Relaxed structures from a DFT study of La on Si's site in a stack of amorphous HfO2 and amorphous SiO2 between TiN(001) electrodes with 1.7 more O per nm²

They can include metastable forms and reference structures, such as a clean host or a free molecule. Learned potentials proposed many of the starting structures, and made any amorphous part.

A periodic cell (Hf35LaN65O122Si23Ti65), relaxed in r2SCAN:
311
Lattice="10.79 0 0 0 10.79 0 -0.2897 2.055 31.5144" pbc="T T T"
N 6.327 0.308 0.01
N 3.859 1.963 0.047
N 7.971 2.772 0.038
N 5.476 4.405 0.042
N 2.962 6.102 0.021
N 7.142 6.905 0.048
N 0.499 7.748 0.005
N 8.821 9.437 0.01
N 2.181 10.258 0.046
Ti 3.418 4.044 0.147
Ti 7.525 4.839 0.085
N 9.623 5.32 0.085
Ti 0.921 5.703 0.149
Ti 5.905 2.354 0.152
Ti 2.569 8.163 0.156
Ti 6.347 0.254 2.115
N 8.408 0.703 2.082
Ti 10.479 1.116 2.068
N 1.747 1.539 2.073
Ti 3.81 1.913 2.119
N 5.916 2.354 2.112
Ti 8.036 2.743 2.112
N 10.055 3.197 2.069
Ti 1.306 3.557 2.127
N 3.411 4.019 2.119
Ti 5.504 4.463 2.147
N 7.564 4.851 2.097
Ti 9.616 5.286 2.129
N 0.919 5.693 2.112
Ti 3.008 6.105 2.131
N 5.079 6.525 2.095
Ti 7.167 6.973 2.099
N 9.218 7.363 2.087
Ti 0.457 7.807 2.136
N 2.578 8.191 2.111
Ti 4.696 8.601 2.125
N 6.748 9.009 2.094
Ti 8.796 9.438 2.072
N 0.092 9.851 2.065
Ti 2.165 10.309 2.096
N 4.255 10.661 2.088
N 6.336 0.282 4.219
N 10.478 1.127 4.223
N 3.829 1.945 4.243
Ti 5.918 2.347 4.207
N 7.99 2.772 4.239
N 1.337 3.607 4.225
Ti 3.412 4.027 4.212
N 5.497 4.44 4.232
Ti 7.578 4.848 4.206
N 9.643 5.274 4.229
Ti 0.931 5.698 4.208
N 3.008 6.104 4.243
Ti 5.08 6.523 4.234
N 7.163 6.936 4.233
N 0.513 7.772 4.222
Ti 2.591 8.183 4.205
N 4.682 8.594 4.222
Ti 6.763 9.014 4.238
N 8.821 9.424 4.205
Ti 0.101 9.848 4.248
N 2.178 10.262 4.24
Ti 8.405 0.71 4.276
Ti 1.765 1.531 4.276
Ti 10.05 3.186 4.254
Ti 9.232 7.353 4.263
Ti 4.257 10.666 4.266
N 5.915 2.356 6.333
Ti 1.32 3.613 6.331
N 3.417 4.03 6.319
Ti 5.51 4.444 6.311
N 7.577 4.85 6.343
Ti 9.643 5.27 6.32
N 0.933 5.693 6.345
N 5.098 6.513 6.326
Ti 0.522 7.771 6.311
N 2.611 8.181 6.336
Ti 4.707 8.579 6.313
Ti 8.841 9.414 6.325
Ti 6.349 11.058 6.328
N 8.413 0.703 6.366
Ti 10.489 1.114 6.36
N 1.759 1.537 6.372
Ti 3.831 1.969 6.396
Ti 7.982 2.787 6.382
N 10.054 3.191 6.375
Ti 3.028 6.102 6.383
Ti 7.166 6.922 6.377
N 9.246 7.341 6.37
N 6.77 9.002 6.391
N 0.114 9.839 6.37
Ti 2.182 10.248 6.388
N 4.265 10.662 6.366
Ti 8.392 0.666 8.434
Ti 1.716 1.581 8.43
Ti 5.904 2.373 8.415
Ti 10.068 3.24 8.438
N 1.316 3.642 8.438
Ti 3.406 4.044 8.372
N 5.488 4.436 8.361
N 9.659 5.256 8.406
Ti 0.887 5.713 8.435
Ti 5.132 6.528 8.383
N 0.543 7.766 8.422
Ti 2.619 8.175 8.418
N 4.729 8.6 8.391
N 8.857 9.41 8.405
Ti 4.33 10.59 8.364
N 10.496 1.118 8.539
N 3.823 1.938 8.525
Ti 7.577 4.799 8.454
N 3.034 6.103 8.521
N 7.192 6.917 8.537
Ti 9.303 7.326 8.459
Ti 6.808 9.059 8.539
Ti 0.094 9.781 8.453
N 6.337 11.062 8.457
N 7.984 2.762 8.596
N 2.232 10.247 8.678
O 2.868 8.088 10.427
O 8.493 0.704 10.484
O 5.811 2.483 10.46
O 7.545 4.78 10.493
O 5.168 6.476 10.515
O 9.214 7.124 10.531
O 0.183 9.913 10.474
O 1.646 1.919 10.586
O 3.104 4.035 10.553
O 0.993 5.823 10.56
O 7.122 8.921 10.595
Hf 3.832 2.101 10.685
O 10.067 3.056 10.683
Hf 3.241 6.126 10.685
Hf 7.161 6.808 10.734
Hf 7.746 2.773 10.925
Hf 10.572 1.014 11.092
Hf 2.136 9.807 11.067
O 3.936 10.851 11.214
Hf 1.011 3.953 11.397
Hf 10.479 7.081 12.023
Hf 7.889 10.153 12.034
O 1.383 8.205 12.398
O 6.811 1.157 12.481
O 1.297 11.114 12.51
O 10.478 5.061 12.621
O 2.628 5.529 12.615
O 9.424 1.079 12.723
O 3.876 2.173 12.724
O 9.358 8.814 12.731
O 7.975 3.481 12.835
O 7.156 6.681 12.833
O 6.098 9.532 12.94
O 5.096 4.491 13.15
Hf 4.916 11.216 13.226
O 1.401 3.17 13.436
Hf 6.853 4.852 13.808
O 4.186 7.712 13.842
Hf 2.327 7.191 13.852
Hf 3.395 3.923 13.971
Hf 8.059 1.761 14.098
O 10.519 7.001 14.176
Hf 6.142 7.935 14.194
Hf 1.836 1.051 14.326
O 3.345 10.38 14.275
O 8.218 10.405 14.421
Hf -0.133 4.757 14.613
Hf 9.81 8.985 14.744
O 9.693 2.968 15.033
O 1.816 5.497 15.033
O 0.2 10.718 15.025
O 5.96 11.644 14.957
O 3.534 2.097 15.066
O 6.787 3.251 15.167
O 6.076 6.176 15.215
O 1.779 8.39 15.408
O 8.575 5.22 15.471
O 8.031 8.121 15.484
O 4.229 4.253 15.823
O 5.548 9.108 15.792
O 8.226 1.476 16.217
O 1.291 2.005 16.23
Hf 3.568 9.21 16.152
Hf 5.123 2.297 16.283
Hf 7.15 10.351 16.309
O 3.513 7.03 16.521
Hf 10.269 1.116 16.59
Hf 8.254 3.535 16.736
O -0.04 5.354 16.747
O 10.349 7.944 16.701
Hf 1.434 6.827 16.825
Hf 5.041 5.723 16.868
Hf 8.675 6.733 16.925
O 3.186 10.915 16.949
O 9.17 10.145 17.044
O 6.273 3.883 17.524
O 6.151 11.644 17.567
O 9.902 2.798 17.719
O 6.757 6.784 17.691
Hf 2.27 1.583 18.006
O 4.119 2.559 18.116
O 0.532 11.071 18.145
O 1.524 8.469 18.191
O 6.995 9.354 18.184
O 8.695 4.973 18.263
Hf 10.352 9.221 18.443
O 4.164 8.979 18.473
Hf 0.092 4.312 18.602
O 1.64 5.787 18.623
O 4.509 6.206 18.753
O 9.192 7.442 18.992
O 1.517 3.121 19.076
Hf 5.76 7.925 19.068
O 7.612 2.078 19.279
Hf 5.893 3.032 19.322
Hf 7.106 10.956 19.418
Hf 2.592 9.162 19.733
O 2.759 11.309 19.869
Hf 2.992 5.703 20.103
Hf 8.45 5.915 20.146
O 9.058 10.216 20.051
O 5.352 11.974 20.107
O 0.558 9.276 20.399
O 7.087 4.298 20.571
O 4.626 4.46 20.605
O 10.189 4.735 20.561
O 6.36 6.643 20.61
O 6.31 9.32 20.619
O 3.169 7.56 20.677
Si 3.958 11.695 20.886
Si 5.918 5.21 21.278
Si 10.14 9.962 21.272
O 1.76 5.118 21.554
O 4.18 10.249 21.628
O 3.792 2.152 21.899
O -0.13 11.315 21.94
Si 0.349 4.496 21.965
Si 5.735 9.822 22.046
O 8.474 6.252 22.055
O 0.504 2.937 22.344
O 6.651 11.151 22.34
O 9.65 8.949 22.429
O 5.779 5.188 22.869
Si 0.582 12.277 23.018
O 10.41 5.15 23.25
O 6.655 2.799 23.35
O 5.771 8.881 23.319
O 2.113 11.792 23.295
Si 3.486 1.828 23.495
Si 8.973 5.858 23.531
Si 6.393 12.036 23.709
O 3.253 8.902 23.928
Si 6.475 4.266 24.034
Si 10.027 8.499 23.96
O 4.795 11.813 24.005
O 0.802 8.085 24.071
O 7.933 4.895 24.314
O 9.144 7.221 24.371
O 3.264 3.05 24.517
O -0.092 12.117 24.472
Si 4.75 8.739 24.602
Si 2.019 8.717 24.944
O 7.355 11.506 24.851
O 4.881 7.167 25.033
O 9.773 9.724 24.969
O 5.526 4.119 25.333
O 1.488 10.13 25.547
Si 0.022 10.853 25.501
Si 3.955 3.888 25.745
O 3.206 5.311 25.778
O 4.833 9.648 25.878
Si 3.825 6.735 26.183
O 2.548 7.771 26.181
Si 7.334 11.709 26.486
O 8.159 2.287 26.756
O 10.485 11.36 26.963
O 5.848 11.98 26.952
O 8.074 10.363 27.06
O 3.755 3.299 27.228
O 8.257 4.843 27.473
O 4.655 6.627 27.582
O 8.711 7.554 27.563
O 6.457 8.655 27.846
O 1.84 12.489 27.76
O 10.305 3.084 27.852
Si 8.686 3.309 27.885
Si 8.053 9.036 27.974
La 4.606 10.58 28.022
Si 0.233 12.431 28.047
Si 8.404 6.175 28.4
Si 2.863 2.751 28.49
Si 5.652 7.449 28.572
O 6.901 6.511 29.17
O 8.114 2.944 29.363
O 1.953 3.727 29.397
O 8.724 9.309 29.418
O 3.866 12.671 29.422
O 9.495 5.756 29.5
O 4.691 8.295 29.54
O 6.349 10.951 29.499
O -0.072 11.848 29.501
Ti 8.097 2.804 31.189
Ti 8.926 9.379 31.245
Ti 6.446 11.051 31.192
Ti 1.519 3.658 31.255
Ti 9.751 5.303 31.309
Ti -0.192 11.887 31.325
Ti 3.963 12.709 31.393
N 10.195 3.22 31.488
N 1.05 5.684 31.502
Ti 4.742 8.55 31.481
N 4.332 10.632 31.504

A periodic cell (Hf35LaN65O122Si23Ti65), relaxed in r2SCAN:
311
Lattice="10.79 0 0 0 10.79 0 -0.2897 2.055 31.5144" pbc="T T T"
N 6.335 0.356 0.042
N 10.512 1.201 -0.002
N 1.366 3.673 0.009
N 5.49 4.482 0.007
N 7.148 6.948 0.044
N 0.523 7.787 0.003
N 4.659 8.621 -0.003
N 8.831 9.471 0.043
N 2.176 10.296 0.048
N 3.873 2.019 0.051
N 8.012 2.81 0.101
Ti 3.444 4.085 0.14
N 9.652 5.341 0.062
Ti 0.964 5.752 0.134
Ti 5.074 6.556 0.124
Ti 2.597 8.205 0.134
Ti 5.912 2.401 0.158
Ti 6.364 0.311 2.133
N 8.427 0.747 2.093
Ti 10.502 1.158 2.088
N 1.765 1.58 2.08
Ti 3.822 1.96 2.127
N 5.934 2.398 2.119
Ti 8.06 2.81 2.118
N 10.08 3.239 2.088
Ti 1.322 3.607 2.135
N 3.435 4.066 2.114
N 7.586 4.892 2.095
Ti 9.616 5.312 2.121
N 0.935 5.731 2.104
Ti 3.017 6.147 2.117
N 5.102 6.565 2.103
Ti 7.199 6.998 2.096
N 9.241 7.394 2.081
Ti 0.476 7.836 2.131
N 2.596 8.228 2.103
Ti 4.716 8.664 2.134
N 6.766 9.048 2.104
Ti 8.818 9.462 2.091
N 0.106 9.886 2.075
Ti 2.168 10.334 2.105
N 4.267 10.707 2.104
Ti 5.559 4.489 2.153
N 6.351 0.318 4.233
N 10.496 1.162 4.233
Ti 5.932 2.389 4.208
N 8.008 2.813 4.242
N 1.355 3.645 4.229
Ti 3.429 4.065 4.22
N 5.518 4.476 4.233
N 9.659 5.308 4.223
Ti 0.955 5.733 4.206
N 3.023 6.141 4.242
Ti 5.094 6.556 4.201
N 7.181 6.966 4.231
N 0.53 7.806 4.221
Ti 2.606 8.215 4.212
N 4.697 8.63 4.228
N 8.837 9.458 4.213
N 2.191 10.296 4.248
Ti 8.421 0.741 4.283
Ti 1.781 1.571 4.276
N 3.845 1.985 4.25
Ti 10.07 3.225 4.271
Ti 7.595 4.886 4.267
Ti 9.246 7.383 4.257
Ti 6.78 9.049 4.256
Ti 0.116 9.881 4.259
Ti 4.271 10.705 4.251
N 5.929 2.388 6.339
Ti 1.335 3.646 6.335
N 3.429 4.062 6.322
Ti 5.519 4.476 6.309
Ti 9.66 5.306 6.314
N 0.948 5.725 6.345
N 5.111 6.546 6.319
Ti 0.539 7.801 6.315
N 2.623 8.213 6.337
Ti 4.715 8.614 6.319
Ti 8.856 9.443 6.326
Ti 6.359 11.09 6.334
N 8.426 0.733 6.375
Ti 10.505 1.144 6.363
N 1.773 1.57 6.374
Ti 3.846 1.995 6.405
Ti 7.995 2.815 6.383
N 10.069 3.223 6.388
N 7.59 4.881 6.362
Ti 3.047 6.137 6.388
Ti 7.171 6.952 6.384
N 9.26 7.372 6.376
N 6.782 9.034 6.396
N 0.128 9.87 6.373
Ti 2.195 10.282 6.391
N 4.277 10.694 6.37
Ti 8.404 0.693 8.441
Ti 1.729 1.612 8.436
Ti 5.91 2.393 8.423
Ti 10.084 3.267 8.442
N 1.327 3.67 8.442
Ti 3.419 4.073 8.373
N 5.499 4.467 8.36
Ti 7.585 4.828 8.447
N 9.673 5.286 8.404
Ti 0.9 5.742 8.436
Ti 5.134 6.554 8.396
N 0.552 7.794 8.425
Ti 2.636 8.205 8.419
N 4.739 8.627 8.394
N 8.868 9.436 8.409
Ti 4.339 10.623 8.377
N 10.506 1.148 8.541
N 3.833 1.967 8.53
N 3.043 6.131 8.526
N 7.202 6.943 8.54
Ti 9.315 7.357 8.468
Ti 6.819 9.083 8.539
Ti 0.104 9.809 8.453
N 6.347 11.092 8.461
N 7.996 2.789 8.598
N 2.242 10.275 8.679
O 2.872 8.11 10.428
O 8.498 0.725 10.485
O 5.82 2.513 10.463
O 3.118 4.06 10.548
O 7.557 4.802 10.489
O 5.17 6.499 10.522
O 9.217 7.144 10.529
O 0.191 9.939 10.473
O 1.653 1.948 10.595
O 0.992 5.843 10.561
O 7.127 8.938 10.595
Hf 3.841 2.126 10.69
O 10.072 3.078 10.687
Hf 3.24 6.149 10.693
Hf 7.163 6.825 10.739
Hf 7.757 2.797 10.928
Hf 10.575 1.037 11.098
Hf 2.136 9.823 11.076
O 3.938 10.869 11.204
Hf 1.022 3.975 11.407
Hf 10.476 7.088 12.027
Hf 7.889 10.165 12.041
O 1.379 8.21 12.398
O 6.803 1.16 12.481
O 1.294 11.129 12.511
O 10.472 5.068 12.625
O 2.6 5.522 12.611
O 9.419 1.092 12.724
O 3.881 2.186 12.724
O 9.356 8.816 12.734
O 7.966 3.492 12.841
O 7.148 6.677 12.837
O 6.091 9.532 12.939
O 5.078 4.508 13.167
Hf 4.907 11.217 13.224
O 1.387 3.173 13.447
Hf 6.839 4.852 13.825
O 4.168 7.688 13.81
Hf 2.305 7.188 13.859
Hf 3.38 3.925 13.985
Hf 8.047 1.763 14.101
O 10.52 7.004 14.179
Hf 6.112 7.925 14.181
Hf 1.827 1.043 14.337
O 3.334 10.372 14.268
O 8.21 10.406 14.408
Hf 10.648 4.744 14.618
Hf 9.798 8.978 14.754
O 9.679 2.957 15.037
O 1.809 5.489 15.035
O 0.191 10.709 15.023
O 5.949 11.636 14.952
O 3.523 2.091 15.06
O 6.77 3.242 15.171
O 6.059 6.176 15.229
O 1.768 8.388 15.418
O 8.558 5.21 15.481
O 8.009 8.122 15.485
O 4.207 4.24 15.841
O 5.519 9.097 15.778
O 8.208 1.461 16.22
O 1.279 1.992 16.236
Hf 3.55 9.207 16.169
Hf 5.103 2.277 16.288
Hf 7.135 10.326 16.285
O 3.499 7.024 16.523
Hf 10.254 1.105 16.587
O -0.043 5.335 16.744
O 10.333 7.92 16.704
Hf 8.23 3.516 16.751
Hf 1.421 6.817 16.836
Hf 5.021 5.712 16.883
Hf 8.644 6.724 16.931
O 3.19 10.927 16.937
O 9.161 10.123 17.018
O 6.25 3.865 17.528
O 6.119 11.606 17.551
O 9.891 2.784 17.72
O 6.734 6.758 17.71
Hf 2.252 1.563 18.023
O 4.111 2.525 18.133
O 0.517 11.057 18.143
O 1.509 8.459 18.207
O 6.968 9.315 18.154
O 8.679 4.959 18.262
Hf 10.337 9.206 18.435
O 4.137 8.963 18.507
Hf 0.076 4.301 18.598
O 1.617 5.779 18.633
O 4.475 6.198 18.764
O 9.168 7.423 18.998
O 1.514 3.121 19.074
Hf 5.739 7.906 19.086
O 7.597 2.054 19.231
Hf 5.873 2.997 19.324
Hf 7.085 10.925 19.372
Hf 2.566 9.131 19.779
O 2.762 11.284 19.855
O 9.027 10.21 19.977
Hf 2.962 5.661 20.118
Hf 8.421 5.889 20.149
O 5.384 11.934 20.162
O 0.506 9.261 20.419
O 7.067 4.258 20.556
O 4.603 4.42 20.595
O 10.16 4.714 20.555
O 6.327 6.604 20.624
O 6.332 9.332 20.615
O 3.126 7.514 20.708
Si 3.964 11.633 20.89
Si 10.044 9.936 21.243
Si 5.899 5.157 21.283
O 1.715 5.096 21.571
O 4.144 10.144 21.563
O 3.772 2.069 21.915
Si 0.308 4.449 21.961
O 10.513 11.283 21.95
O 8.411 6.158 22.072
Si 5.688 9.705 22.065
O 0.479 2.883 22.29
O 9.428 8.931 22.351
O 6.555 10.896 22.698
O 5.758 5.056 22.865
O 5.581 8.439 23.049
Si 0.513 12.23 22.981
O 2.025 11.682 23.199
O 10.344 5.043 23.263
Si 3.429 1.65 23.48
Si 8.91 5.761 23.547
O 6.391 2.62 23.624
O 0.746 8.271 23.745
Si 9.924 8.491 23.848
O 4.612 11.509 23.987
Si 6.366 4.157 24.097
O 3.25 9.037 24.065
Si 6.303 11.827 24.12
O 7.846 4.806 24.334
O 9.161 7.155 24.333
Si 4.642 8.258 24.346
O 3.239 2.873 24.524
O -0.1 12.111 24.465
O 4.218 6.716 24.593
O 7.923 11.594 24.656
Si 1.863 8.742 24.829
O 9.723 9.656 24.941
O 5.363 4.209 25.387
O 1.391 10.11 25.549
Si -0.063 10.825 25.462
O 5.347 8.751 25.718
Si 3.845 3.738 25.758
O 2.098 7.546 25.907
O 5.984 11.72 25.89
O 2.844 4.992 25.959
Si 3.34 6.506 25.962
Si 7.609 11.585 26.243
O 10.327 11.357 26.914
O 7.867 2.176 27.039
O 7.904 10.207 27.036
O 3.797 3.044 27.238
O 4.32 6.844 27.222
Si 4.95 8.355 27.288
O 8.188 4.827 27.573
O 8.632 7.514 27.578
O 10.172 3.039 27.794
O 1.714 12.547 27.765
O 3.876 9.382 27.86
Si 8.579 3.296 27.983
La 4.855 11.376 27.98
Si 0.112 12.402 28.026
O 6.3 8.584 28.147
Si 7.907 8.921 28.059
Si 2.72 2.799 28.524
Si 8.489 6.15 28.505
O 1.883 3.84 29.389
O 9.747 5.689 29.438
O 8.667 9.331 29.424
O 3.759 2.003 29.49
O 8.091 2.995 29.486
O 7.286 6.538 29.529
O 6.444 11.18 29.5
O -0.158 11.844 29.491
Ti 8.923 9.408 31.248
Ti 6.465 11.132 31.232
Ti 8.124 2.845 31.303
Ti 1.522 3.696 31.314
Ti 9.825 5.348 31.263
Ti 7.243 6.905 31.335
Ti -0.176 11.915 31.328
N 2.723 8.202 31.487
Ti 3.962 12.771 31.495

A periodic cell (Hf35N65O122Si24Ti65), relaxed in r2SCAN:
311
Lattice="10.79 0 0 0 10.79 0 -0.2897 2.055 31.5144" pbc="T T T"
N 6.32 0.321 0.049
N 10.5 1.174 -0.001
N 0.506 7.757 0.012
N 4.639 8.586 0.029
N 8.856 9.443 0.047
N 3.86 1.972 0.076
N 7.971 2.788 0.077
N 5.491 4.396 0.117
Ti 7.517 4.836 0.113
N 9.633 5.321 0.106
N 2.966 6.114 0.065
N 7.135 6.901 0.063
N 2.194 10.27 0.062
Ti 5.906 2.358 0.186
Ti 3.434 4.067 0.175
Ti 0.93 5.707 0.165
Ti 2.589 8.164 0.151
Ti 6.342 0.247 2.141
N 8.415 0.709 2.097
Ti 10.501 1.122 2.084
N 1.758 1.546 2.099
Ti 3.81 1.915 2.144
N 5.92 2.357 2.139
Ti 8.046 2.75 2.144
N 10.063 3.204 2.089
Ti 1.316 3.562 2.146
N 3.418 4.026 2.144
N 7.57 4.86 2.121
N 0.929 5.701 2.127
N 5.085 6.536 2.117
Ti 7.17 6.989 2.116
N 9.227 7.369 2.101
N 2.587 8.201 2.117
Ti 4.703 8.611 2.15
N 6.758 9.016 2.142
Ti 8.803 9.44 2.08
N 0.105 9.858 2.085
Ti 2.183 10.316 2.1
N 4.26 10.667 2.124
Ti 5.509 4.475 2.185
Ti 9.624 5.292 2.151
Ti 3.019 6.119 2.155
Ti 0.472 7.82 2.15
N 6.342 0.288 4.24
N 10.488 1.132 4.24
Ti 5.925 2.35 4.234
N 1.344 3.613 4.243
Ti 3.418 4.038 4.229
Ti 7.587 4.854 4.227
N 9.651 5.28 4.247
Ti 0.938 5.704 4.228
N 0.521 7.779 4.237
Ti 2.598 8.188 4.214
N 4.69 8.601 4.243
N 8.832 9.43 4.223
Ti 8.415 0.714 4.289
Ti 1.774 1.535 4.301
N 3.836 1.95 4.265
N 7.999 2.778 4.262
Ti 10.059 3.191 4.271
N 5.506 4.447 4.258
N 3.016 6.112 4.264
Ti 5.088 6.532 4.271
N 7.171 6.942 4.25
Ti 9.242 7.362 4.276
Ti 6.772 9.022 4.271
Ti 0.112 9.854 4.274
N 2.187 10.267 4.257
Ti 4.263 10.669 4.306
Ti 1.326 3.618 6.348
N 3.423 4.036 6.337
Ti 5.518 4.449 6.327
Ti 9.651 5.277 6.336
N 5.105 6.519 6.35
Ti 0.53 7.777 6.324
Ti 4.713 8.584 6.33
Ti 8.851 9.418 6.344
Ti 6.357 11.064 6.345
N 8.421 0.708 6.382
Ti 10.498 1.119 6.375
N 1.767 1.543 6.392
Ti 3.836 1.977 6.415
N 5.923 2.361 6.355
Ti 7.992 2.794 6.399
N 10.063 3.196 6.391
N 7.585 4.856 6.361
N 0.941 5.699 6.361
Ti 3.033 6.106 6.406
Ti 7.176 6.926 6.394
N 9.256 7.347 6.385
N 2.618 8.187 6.354
N 6.779 9.007 6.415
N 0.122 9.844 6.387
Ti 2.189 10.251 6.41
N 4.273 10.667 6.395
Ti 8.399 0.67 8.448
Ti 1.722 1.593 8.445
Ti 5.912 2.379 8.43
Ti 3.415 4.052 8.391
N 5.495 4.441 8.378
N 9.666 5.261 8.422
Ti 0.894 5.718 8.448
Ti 5.139 6.534 8.397
N 0.551 7.77 8.435
Ti 2.627 8.174 8.437
N 4.737 8.604 8.41
N 8.865 9.414 8.421
Ti 4.339 10.592 8.384
N 3.83 1.942 8.54
Ti 10.074 3.245 8.455
N 1.323 3.648 8.456
Ti 7.587 4.802 8.469
N 3.042 6.109 8.539
N 7.201 6.921 8.549
Ti 9.311 7.331 8.473
Ti 0.101 9.784 8.466
N 6.345 11.067 8.474
N 10.504 1.124 8.555
N 7.991 2.765 8.612
Ti 6.819 9.065 8.552
N 2.24 10.252 8.703
O 2.88 8.091 10.444
O 8.503 0.707 10.492
O 5.816 2.491 10.475
O 7.554 4.783 10.507
O 5.177 6.48 10.53
O 9.222 7.127 10.539
O 0.184 9.915 10.486
O 1.654 1.93 10.598
O 3.115 4.04 10.567
O 0.998 5.829 10.572
O 7.133 8.923 10.606
Hf 3.839 2.109 10.692
O 10.073 3.063 10.689
Hf 3.251 6.13 10.696
Hf 7.17 6.81 10.739
Hf 7.756 2.775 10.931
Hf 10.582 1.019 11.094
Hf 2.144 9.813 11.062
O 3.95 10.854 11.215
Hf 1.019 3.957 11.402
Hf 10.484 7.079 12.029
Hf 7.906 10.156 12.038
O 1.384 8.204 12.402
O 6.82 1.16 12.479
O 1.309 11.115 12.509
O 10.48 5.059 12.628
O 2.623 5.519 12.623
O 9.436 1.093 12.726
O 3.867 2.166 12.736
O 9.372 8.816 12.734
O 7.986 3.484 12.843
O 7.168 6.676 12.839
O 6.113 9.533 12.94
O 5.101 4.485 13.151
Hf 4.925 11.209 13.214
O 1.401 3.17 13.445
Hf 6.858 4.849 13.81
Hf 2.332 7.19 13.848
O 4.191 7.699 13.796
Hf 3.398 3.923 13.972
Hf 8.063 1.766 14.098
O 10.52 6.998 14.183
Hf 6.134 7.926 14.176
Hf 1.848 1.057 14.318
O 3.358 10.382 14.275
O 8.236 10.412 14.406
Hf -0.128 4.749 14.615
Hf 9.83 8.989 14.742
O 5.97 11.643 14.944
O 9.697 2.959 15.043
O 1.816 5.497 15.038
O 0.216 10.727 15.017
O 3.54 2.098 15.076
O 6.788 3.25 15.171
O 6.075 6.176 15.21
O 1.779 8.4 15.396
O 8.572 5.212 15.474
O 8.035 8.134 15.478
O 4.225 4.254 15.823
O 5.54 9.1 15.775
O 8.223 1.473 16.222
O 1.296 2.025 16.22
Hf 3.564 9.222 16.152
Hf 5.128 2.292 16.276
Hf 7.159 10.33 16.266
O 3.514 7.037 16.499
Hf 10.275 1.13 16.571
O -0.042 5.362 16.744
O 10.356 7.945 16.693
Hf 8.246 3.525 16.755
Hf 1.435 6.833 16.812
Hf 5.038 5.727 16.858
Hf 8.681 6.732 16.909
O 3.186 10.928 16.948
O 9.19 10.149 17.014
O 6.263 3.9 17.516
O 6.137 11.612 17.538
O 9.913 2.804 17.719
O 6.764 6.775 17.676
Hf 2.269 1.601 17.994
O 4.134 2.559 18.122
O 7.023 9.343 18.136
O 0.542 11.088 18.133
O 1.538 8.489 18.167
O 8.698 4.978 18.263
Hf 10.361 9.234 18.42
O 4.177 8.99 18.457
Hf 0.095 4.323 18.594
O 1.637 5.807 18.616
O 4.505 6.226 18.742
O 9.201 7.452 18.983
Hf 5.778 7.934 19.033
O 1.533 3.144 19.069
O 7.61 2.113 19.197
Hf 5.886 3.061 19.316
Hf 7.116 10.979 19.335
Hf 2.599 9.184 19.711
O 2.784 11.33 19.855
O 9.064 10.238 20.007
Hf 2.988 5.726 20.095
Hf 8.457 5.93 20.135
O 5.396 11.993 20.126
O 0.566 9.302 20.38
O 6.341 9.368 20.545
O 7.085 4.315 20.558
O 4.625 4.485 20.596
O 10.194 4.753 20.552
O 6.363 6.667 20.595
O 3.158 7.583 20.669
Si 3.983 11.706 20.875
Si 10.131 9.973 21.239
Si 5.921 5.233 21.264
O 1.759 5.141 21.554
O 4.193 10.249 21.601
O 3.815 2.15 21.905
O -0.169 11.325 21.933
Si 0.349 4.508 21.955
Si 5.743 9.786 21.98
O 8.459 6.239 22.051
O 0.506 2.944 22.308
O 9.629 8.942 22.377
O 6.629 11.071 22.444
O 5.78 5.187 22.855
Si 0.562 1.499 22.995
O 5.724 8.641 23.082
O 10.4 5.139 23.246
O 6.632 2.776 23.345
O 2.093 11.792 23.255
Si 3.456 1.835 23.49
Si 8.963 5.85 23.526
Si 6.356 12.023 23.756
Si 10.02 8.511 23.911
O 3.277 8.97 23.944
Si 6.456 4.253 24.019
O 0.809 8.123 24.002
O 4.753 11.83 24.056
O 7.914 4.889 24.31
O 9.156 7.224 24.347
Si 4.788 8.574 24.409
O 3.209 3.06 24.5
O -0.112 12.15 24.45
O 4.789 7.055 24.944
Si 2 8.752 24.913
O 9.751 9.746 24.905
O 7.311 11.562 24.932
O 5.482 4.106 25.302
O 1.453 10.157 25.493
Si -0.011 10.873 25.47
O 5.269 9.546 25.573
Si 3.915 3.87 25.742
O 3.133 5.276 25.818
O 2.528 7.778 26.117
Si 3.761 6.708 26.161
Si 7.257 11.589 26.574
O 10.433 11.375 26.93
O 7.852 2.238 26.958
Si 4.694 10.26 27.012
O 5.703 11.551 26.992
O 8.095 10.288 27.056
O 3.784 3.259 27.218
O 8.145 4.815 27.504
O 4.641 6.665 27.519
O 8.623 7.525 27.576
O 1.757 12.583 27.714
O 10.161 3.057 27.801
O 6.386 8.698 27.91
Si 8.558 3.292 27.955
Si 8.002 9.007 28.029
Si 0.174 12.451 28.018
Si 8.324 6.151 28.419
Si 2.856 2.723 28.465
Si 5.586 7.459 28.582
O 6.835 6.505 29.178
O 1.953 3.733 29.389
O 8.731 9.266 29.446
O 3.858 1.963 29.477
O 8.087 2.987 29.467
O 9.436 5.744 29.509
O 6.54 11.026 29.496
O -0.099 11.88 29.49
O 4.625 8.103 29.658
Ti 6.461 11.058 31.124
Ti 1.535 3.681 31.222
Ti 8.103 2.82 31.278
Ti 9.746 5.317 31.316
Ti 8.945 9.373 31.269
Ti -0.186 11.894 31.309
Ti 3.978 12.701 31.309
N 1.058 5.694 31.51
Ti 4.754 8.576 31.456
